Task: estimate the PBE+D3(BJ) result for a free-standing 2D crystal of trigonal CuI (P3m1) (3-layer).
Answer: hole effective mass m_h* harmonically averaged over directions 0.510 m₀

Q: What does PBEsol+D3 give for a free-standing 2D crystal of HgSbS3?
A: The hole effective mass m_h* harmonically averaged over directions is 0.430 m₀.

Task: estimate the GLLB-SC result for a free-standing 2D crystal of 2H-MoTe2 (P63/mmc) (2-layer) (remark: doubtful).
Answer: hole effective mass m_h* harmonically averaged over directions 0.665 m₀

Task: estimate the DFT-PBEsol result for monoclinic Al4PAsSb2 (Cm).
Answer: hole effective mass m_h* harmonically averaged over directions 0.210 m₀, G_Hill 33.94 GPa, E_VRH 86.35 GPa, Poisson's ratio (Voigt–Reuss–Hill average) 0.272 and empirically estimated Vickers hardness 5.125 GPa

Task: estimate the AM05 result for trigonal In3AlGa2N6 (P31m).
Answer: hole effective mass m_h* harmonically averaged over directions 0.282 m₀

Task: estimate the PBE+D3(BJ) result for a free-standing 2D crystal of tetragonal Bi2OS2 (P4/nmm) (1L).
Answer: hole effective mass m_h* harmonically averaged over directions 0.107 m₀

Task: estimate the r2SCAN+rVV10 result for rhombohedral TaVMoWO11 (R3m) (remark: doubtful).
Answer: hole effective mass m_h* harmonically averaged over directions 2.561 m₀

Task: estimate the DFT-PBE result for Pb6S5Se (C2/m) (remark: doubtful).
Answer: hole effective mass m_h* harmonically averaged over directions 0.145 m₀

Q: What does rSCAN give for rhombohedral Bi3GaO6 (R3) (remark: doubtful)?
A: The hole effective mass m_h* harmonically averaged over directions is 1.144 m₀.

Task: estimate the DFT-PBE result for monoclinic ordered In1.5Al0.5O3 (Cm) (remark: doubtful).
Answer: hole effective mass m_h* harmonically averaged over directions 2.027 m₀

Q: What does DFT-PBEsol give for rhombohedral ScAlO3 (R3c)?
A: The hole effective mass m_h* harmonically averaged over directions is 1.058 m₀, the G_Hill is 103.3 GPa, the E_VRH is 262.3 GPa, the elastic stiffness constant C11 is 383.5 GPa and the elastic stiffness constant C12 is 178.2 GPa.
Experiment gives ScAlO3 (perovskite, Pnma) a shear modulus of 140 GPa (isotropic aggregate value).

Q: What does DFT-PBEsol give for Tl3AsSeS2 (Cm)?
A: The hole effective mass m_h* harmonically averaged over directions is 0.706 m₀.

Task: estimate the DFT-PBE result for monoclinic LaYTaNbO8 (P2).
Answer: hole effective mass m_h* harmonically averaged over directions 2.232 m₀ and alloy formation enthalpy from the P2 parent compounds LaYTa2O8 and LaYNb2O8 1.201 meV atom⁻¹

Task: estimate the DFT (LDA) result for trigonal Ga3Al3As3Sb2P (P31m).
Answer: hole effective mass m_h* harmonically averaged over directions 0.183 m₀, G_Hill 40.60 GPa, E_VRH 102.0 GPa, max. Γ phonon freq. (computed cell) 395.8 cm-1, alloy formation enthalpy from the P3m1 parent compounds GaAlAsSb and GaAlAsP -6.731 meV atom⁻¹ and Poisson's ratio (Voigt–Reuss–Hill average) 0.257

Q: What does rVV10 give for orthorhombic MgSn4GeO6 (Pmm2)?
A: The hole effective mass m_h* harmonically averaged over directions is 1.240 m₀ and the max. Γ phonon freq. (computed cell) is 570.2 cm-1.

Q: What does DFT-PBEsol give for cubic BaSnO3 (Pm-3m) (remark: doubtful)?
A: The hole effective mass m_h* harmonically averaged over directions is 0.966 m₀.